Crystal  Space group  Method  Computed band-gap energy [eV]
ordered Ga0.5Al0.5N  P3m1, trigonal  LDA  3.02